Calculated properties

- RuIn3Na4O8 (R-3m, no. 166): DFT-HSE06 calculated band gap 1.80 eV
- Zn2HgK2Se4 (C2/m, no. 12): r2SCAN+rVV10 conduction-band effective mass along b 0.48 m0, me*[001] 0.72 m0, effective mass of electrons normal to the (100) plane 11 m0
- RuYAsO (P4/nmm, no. 129): DFT-r2SCAN Y 4d PDOS per atom integrated over occupied states 1.4, DOS-weighted average of E − EF over occupied Y 4d states -4.63 eV, Ru 4d PDOS per atom integrated over occupied states 7.5, DOS-weighted average of E − EF over occupied Ru 4d states -2.45 eV, As 4s PDOS per atom integrated over occupied states 1.6, DOS-weighted average of E − EF over occupied As 4s states -11.76 eV
- RbK2OI (P4/mmm): r2SCAN+rVV10 shifted to the HSE06 gap no(589 nm) 1.81, refractive index along the c axis at 589 nm 1.87